Crystal, Symmetry, Case, Method, Remark, Result
TaCl5 on the clean wurtzite ZnO(10-10) surface, -, 0.75 intact molecules per nm², HSE06-D3//r2SCAN+rVV10, "not checked against measurements; at best metastable, as a reacted form is lower in r2SCAN+rVV10; a bond of the surface opens", "E_slab+ads − E_slab − E_ads,free -4.22 eV"
ZnSe (zinc selenide), -, "silver substituting for zinc (Ag_Zn), ground-state structure at each charge state q", DD-r2SCAN, not checked against measurements, "defect relaxation volume for q = 0 6.6 Å^3; biaxial strain coefficient of the defect formation energy ((001) plane, tensile positive), lowest value over all orientations, charge state 0 -75 meV/%; maximum dE_f/dε over defect orientations for biaxial tensile strain in the (001) plane, charge state 0 3 meV/%; minimum ∂E_form/∂ε over orientations, uniaxial tension along [110] with lateral relaxation, charge state 0 -38 meV/%; strain derivative of the defect formation energy for uniaxial stress along [110] (tensile strain positive), charge state 0, maximum over defect orientations 2 meV/%"
"cyclo[CH(SiCl2)CHCHCHCH]/C54-TiSi2(131), Si/Ti termination, axes a < b < c", -, -, rev-vdW-DF2, "some starts fell apart, so it may be short-lived", nearest-neighbour Si_ads–Ti_surf distance 2.52 Å; minimum Si(ads)-Si(surf) bond distance 2.86 Å; nearest-neighbour Cl_ads–Ti_surf distance 2.42 Å; nearest-neighbour C_ads–Si_surf distance 1.97 Å; nearest-neighbour C_ads–Ti_surf distance 2.23 Å; maximum Cl-Si bond length within the adsorbate 2.36 Å
cleavage of the Ti–O bond of the titanium silicate cluster model Ti(OSiH3)2(OH)-OSiH3 by HF2⁻ in water, -, "1 M etchant, 3 more waters treated explicitly, bond from the metal to the incoming group forms first", ωB97M-V/SMD//B3LYP-D4, "this method missed its lab check; includes the metal's uptake of water; the metal may hold too few waters; forms with a further bridge, which can be much lower, were left out", "electronic energy change on forming the reactant complex from the isolated reactants -82.4 kJ mol⁻¹; electronic energy of TS1 (Ti–F bond formation and H transfer) relative to the separated reactants -62.4 kJ mol⁻¹; E_el(INT1, bond intact, new non-water group on the metal) − E_el(separated reactants) -116.6 kJ mol⁻¹; electronic energy of TS2 (Ti–F bond formation) relative to separated reactants -80.8 kJ mol⁻¹; electronic energy of the second intermediate (bond intact, new non-water ligand on the metal) relative to separated reactants -139.1 kJ mol⁻¹; electronic energy of the third transition state (hydrogen transfer) with respect to the separated reactants -91.4 kJ mol⁻¹"
"Si(100)-(2×1), with one Br on each dimer atom", -, "etch step (*Si)2SiBr2 + H2O(g) → (*Si)SiBr2(OH) + *SiH (H2O breaking the Si-Si back bond; once the site has reacted with 1 Br2), 1.18 nm² cell", RPBE//r2SCAN+rVV10, not checked against measurements; includes the strain of a crowded layer; one ligand starts as a bridge to another atom, initial-state adsorption energy E_ad (negative for binding) 0.07 eV; reaction energy at the most favourable site found (product relative to separated reactants) -0.77 eV
Si–Ge oxidation by H2O2(aq) in SiGe modeled as the Si(GeH3)(OH)2-GeH3 cluster, -, "1 explicit waters beyond the reactants, c(etchant) = 1 mol/L, multistep oxidation", ωB97M-V/SMD//B3LYP-D4, this method missed its lab check, "Gibbs free energy of association of the separated reactants into the reactant complex at 25 °C 23.7 kJ mol⁻¹; G_rel of the 1st TS (Si–O formation with 2-fold H transfer, 25 °C, separated reactants as reference) 105.4 kJ mol⁻¹; Gibbs energy of the addition intermediate at 25 °C measured from the isolated reactants 72.4 kJ mol⁻¹; Gibbs free energy of TS2 (Ge–O bond formation, Si–Ge and O–O bond cleavage, H transfer) relative to the separated reactants at 25 °C 87.9 kJ mol⁻¹; free energy of the product complex with respect to the isolated reactants at 25 °C -456.5 kJ mol⁻¹"
a-In–Ga–Zn–O with cation ratio In:Ga:Zn = 4:1:1, -, "O atom (bonded to 4 In; 2.78 Å from the defect) at an O vacancy holding two H (charge +2; as one H on metal and a hydroxyl; the missing O was bonded to 4 In; nearest metals In at 2.1 Å, In at 2.3 Å, In at 2.5 Å, In at 2.6 Å and Ga at 3.3 Å)", HSE06 on r2SCAN geometries, such values missed their lab check; a learned potential made the glass, NQCC C_Q for ¹⁷O 2.15 MHz
the first intermediate in the aqueous cleavage of the Sn-O bond of SnF3-OSi(OH)3 (a cluster model of a silicate of Sn) by HF2⁻, -, "3 further explicit waters, etchant at 1 mol/L, a path on which the metal first binds the new group; at this point: with the bond whole and a new group other than water on the metal", ωB97M-V/SMD//B3LYP-D4, -, Sn-O Wiberg bond order (bond to the leaving group) 0.50; IAO net charge q(Sn) of the central atom 2.11 e; IAO partial charge of the leaving oxygen atom -1.03 e
amorphous In-Zn oxide (In:Zn = 2:1), -, "O atom (bonded to 2 In and 1 Zn; 3.74 Å from the defect) at interstitial H (charge -1; as H on metal; nearest metals Zn at 1.7 Å, In at 2.1 Å, In at 2.2 Å, In at 3.0 Å and In at 3.0 Å)", HSE06 on r2SCAN geometries, such values missed their lab check; a learned potential made the glass; usually not the lowest form at this charge, NQCC C_Q for ¹⁷O 3.39 MHz
aqueous cleavage of the Si-Sb bond of SiH2(OH)-SbH2 (a cluster model of antimony-doped silicon) by OH⁻ with N(CH3)4⁺, -, "3 more waters included explicitly, 1 mol dm⁻³ etchant with its components already associated, proceeds directly with no adduct", ωB97M-V/SMD//B3LYP-D4, this method missed its lab check, largest free energy barrier at 25 °C measured from the reactants or any preceding minimum 56.7 kJ mol⁻¹; log10 of the pseudo-first-order Eyring rate constant per bond in s⁻¹ at 25 °C and 1 mol/L preassociated etchant 2.9
amorphous In-Ga-Zn oxide (In:Ga:Zn = 2:3:1), -, "In atom (bonded to 6 O; 3.92 Å from the defect) at an O vacancy holding one H (charge -1; as H on metal; the missing O was bonded to 1 In, 1 Ga and 2 Zn; nearest metals Zn at 1.8 Å, Zn at 1.9 Å, Ga at 2.1 Å, In at 2.4 Å and In at 3.4 Å)", r2SCAN, "not checked against measurements; a learned potential made the glass; metals trap two of the electrons, and in HSE06 such forms are almost never as stable as charge +1; without the cell's charged background, about 0.2 eV higher per unit of positive charge; with the core hole its sign may differ", "In 1s binding energy shift without final-state effects, relative to the In average in the defect-free film -0.20 eV; initial-state chemical shift of the In 1s XPS binding energy from the same atom's defect-free value -0.13 eV"
in-plane diffusion of Zn in the Σ3 (111)/[1-10] symmetric tilt GB of BCC Mo, -, -, PBEsol, the same calculation in r2SCAN missed its lab check, "E(substitutional Zn) − E(most stable Zn state there) 0.00 eV; relative energy of the substitutional Zn–vacancy pair on Mo sites, referenced to the most stable Zn state there 0.66 eV; energy of the Zn interstitial/interstitialcy relative to the lowest-energy Zn configuration there 0.31 eV"
GeH4 + AlI3 → GeH3I + AlHI2 (gas-phase ligand exchange), -, -, PW6B95-D3(BJ)//ωB97X-D3(BJ), not checked against measurements, activation enthalpy at 298 K relative to the separated reactants on the singlet surface 73.8 kJ mol⁻¹
amorphous In-Zn oxide (In:Zn = 5:1), -, "O atom (bonded to 3 In and 1 Zn; 2.83 Å from the defect) at an O vacancy (charge 0; the missing O was bonded to 3 In; nearest metals In at 1.7 Å, In at 1.8 Å, In at 2.1 Å, In at 3.5 Å and In at 3.8 Å)", r2SCAN, not checked against measurements; a learned potential made the glass; it may ionize in a larger cell; with the core hole its sign may differ, "O 1s binding energy shift without final-state effects, relative to the O average in the defect-free film 0.04 eV; initial-state chemical shift of the O 1s XPS binding energy from the same atom's defect-free value 0.20 eV"
gas-phase conversion of Ta(CH3O)3(OH)2 to Ta(CH3O)2(OH)3 via protonolysis by H2O with release of CH3OH, -, -, r2SCAN-D4//ωB97X-D3(BJ), the same calculation in ωB97M-V missed its lab check on activation energies; the saddle lies below the separated products, activation enthalpy at 298 K relative to the separated reactants on the singlet surface -23.1 kJ mol⁻¹
diffusion of the interstitial N along the Σ5 (310)[001] symmetric tilt grain boundary in CsCl-type RuAl, -, -, r2SCAN, not checked against measurements, "migration energy barrier in the [001] direction 0.99 eV; migration energy barrier in the [1-30] direction 2.33 eV; excess migration barrier over bulk for the easiest direction -0.98 eV; migration barrier in the easiest direction minus the bulk's, plus the segregation energy -1.63 eV"
bilayer of GaSe-type GaInS2 (S-Ga-In-S from the bottom) on ZrS2 in AbC CbbC stacking, -, "bottom-up stacking notation, uppercase anions, strained into a commensurate 1×1 cell", r2SCAN+rVV10, not checked against measurements, energy relative to AbC AccA stacking 71.69 meV per unit cell; vertical separation between the closest atomic planes of neighboring layers 3.678 Å; electrostatic potential jump from the vacuum below to the vacuum above -289.9 mV
amorphous ternary oxide containing indium and gallium in a mole ratio of 1 to 1, -, "O atom (neighbours Ga at 1.99 Å (which has 5 O), In at 2.15 Å (5 O), In at 2.18 Å (6 O), In at 2.45 Å (5 O); 2.8 Å from the defect) at an O vacancy (charge +2; the missing O was bonded to 3 In; nearest metals In at 2.7 Å, In at 2.7 Å, Ga at 2.8 Å, In at 2.9 Å and In at 3.2 Å)", r2SCAN, such values missed their lab check; a learned potential made the glass, NQCC C_Q for ¹⁷O 3.97 MHz; EFG tensor asymmetry 0.57
decomposition of adsorbed SiHN(C(CH3)(NCH3))(CH3) to adsorbed SiN(C(CH3)(NCH3))(CH3) and adsorbed H over the Co/Si-terminated (110) surface of CoSi2, -, -, r2SCAN+rVV10//rev-vdW-DF2, the same calculation in rev-vdW-DF2 missed its lab check, "E_TS − E_IS, with the adsorbed reactant as initial state 0.77 eV"
a-Ga2O3, -, "Ga atom (bonded to 5 O; 3.13 Å from the defect) at an O vacancy (charge +2; the missing O was bonded to 3 Ga; nearest metals Ga at 1.9 Å, Ga at 1.9 Å, Ga at 2.0 Å, Ga at 3.1 Å and Ga at 3.2 Å)", r2SCAN, "such values missed their lab check; a learned potential made the glass; the sign means little, as η is near 1", ⁷¹Ga QCC (C_Q) -8.2 MHz; EFG tensor asymmetry 0.97
reaction Ni(CH2CHCH2)(Cp)* → Ni(Cp)* + CH2CHCH2* on Si-terminated NiSi2(111) precovered with 5.2 CH3 per nm², -, surface cell area 1.15 nm², harmonic transition-state theory on rev-vdW-DF2, "this method missed its lab check on clean surfaces' barriers; DFT didn't follow the whole path; may be too fast, as any rise to the separated fragments isn't counted", log10 k_fwd (s⁻¹) at 200 °C 8.4; log10 k_fwd (s⁻¹) at 300 °C 9.4; log10 k_fwd (s⁻¹) at 400 °C 10.1; decadic logarithm of the reactive sticking coefficient at 300 °C in the absence of blocking by the layer -4.0
bare Rh(111) surface, -, "band of the up-and-down vibration of H bonded to three Rh (one mode per cell) at the reacting site before the step NMe2* + H* → HNMe2 (earlier: HNMe2 dissociates at a bond to H), cell area 1.0 nm²", PBEsol, not checked against measurements, out-of-plane IR intensity per cell 0.0 km/mol
"HfO2(-111) (monoclinic, hydroxylated, 2.3 terminal OH nm⁻² + 2.3 bridging OH nm⁻²)", -, "surface Hf atom (bonded to 6 O, and to O of the adsorbate; 1.8 Å below the adsorbate-free surface's top heavy atom) beside the adsorbed product of the step O-Ta(NtBu)(NEt2)2* + H2O → O-Ta(NtBu)(NEt2)(OH)* + HNEt2 (earlier: Ta(NtBu)(NEt2)3 binds at O-H and loses NEt2 as HNEt2), adsorption density 0.76 nm⁻²", HSE06 ΔSCF on r2SCAN+rVV10 geometries, "its lab check passed, but had no case like this; the product may have lower forms; less sure for a transition metal in a compound", Hf 4f7/2 binding energy shift relative to the substrate peak 0.11 eV
gas-phase reaction TiH(OMe)3 → Ti(OMe)3 + H, -, -, PBE0-D3(BJ), not checked against measurements, entropy of reaction at 298 K and 1 bar 129 J/(mol K)
a 6-atom Re cluster on monolayer h-BN, -, unreacted with the surface, PBEsol, the same calculation in r2SCAN+rVV10 missed its lab check; the flat form isn't level, energy change on going from the flat-lying to the heaped or upright form -4.21 eV
clean (10-10) surface of β-Si3N4, -, "Cl atom (bonded to Si; one of 3 alike) of intact adsorbed SiCl4, adsorption density 0.76 nm⁻²", r2SCAN+rVV10, "at best metastable, as a reacted form is lower", d(Cl–Si) 2.00 Å; Δz above the uppermost heavy atom of the adsorbate-free surface 3.0 Å
the reaction C2H4* → CH2CH* + H* on Hf/N-terminated HfN(100), -, -, harmonic transition-state theory on RPBE//rev-vdW-DF2, -, "log10 k_fwd (s⁻¹) at 200 °C 1.8; log10 k_fwd (s⁻¹) at 300 °C 3.8; log10 k_fwd (s⁻¹) at 400 °C 5.2; log10 of the reverse rate coefficient in s⁻¹ per surface site at 300 °C, for unit coverages of the reacting species 5.7; log10 of the reactive sticking coefficient at 300 °C -7.9"
"edge Si-H bond cleavage of SiH-H by HF2⁻ in water, on a ten-atom Si cage terminated with H like a (100) face (silicon cluster model)", -, "3 extra explicit H2O, [etchant] = 1 M, associative pathway", PBE0-D3(BJ)/SMD//B3LYP-D4, this method missed its lab check, "G_rel of the 1st TS (Si–F formation with 2-fold H transfer, 25 °C, separated reactants as reference) 71.1 kJ mol⁻¹"
HCl on η2-CuAl(001) with mixed Al/Cu termination (cell axes ordered b < c < a), -, -, optB88-vdW//rev-vdW-DF2, the same calculation in rev-vdW-DF2 missed its lab check, chemisorption or physisorption energy (negative if bound) -0.35 eV
MgO (magnesium oxide), -, "phosphorus substituting for oxygen (P_O), optimal growth conditions for doping, P at -0.18 eV and O at -4.7 eV on a chemical-potential scale where the pure elements are 0", r2SCAN with HSE06 band edges, an unsure finite-size correction; not checked against measurements, energy of formation for net charge +7 with the electron chemical potential at the VBM -2.91 eV
borosilicate glass with 4 B per 15 Si and one extra W atom, -, "charge state q = +3, lowest-energy site per supercell, averaged over supercells", r2SCAN, the glass is a bond-switching model, Bader charge of W 2.02 e; net magnetic moment (spin) 3 Bohr magnetons
BiSbTe3, "P2/m, monoclinic", "calcium substituting for antimony (Ca_Sb), ordered alloy, under the most favorable growth conditions for the defect, Δμ_Ca = -3.83 eV and Δμ_Sb = -0.33 eV relative to the elemental phases", r2SCAN+rVV10 with HSE06 band edges + a hydrogenic model with r2SCAN's band mass, an unsure finite-size correction; not checked against measurements, energy of formation for net charge 0 with the electron chemical potential at the VBM 0.54 eV